First-principles data

crystal, system, theory, remark, most stable charge state from VBM to CBM of ML WSe₂ [e]
O dangling bond (backed by two Hf) near the interface of amorphous HfO₂ on monolayer WSe₂, 1.4 Å from interface 2 on the amorphous HfO₂ side, HISS, one site in one model; shallow levels aren't counted, -1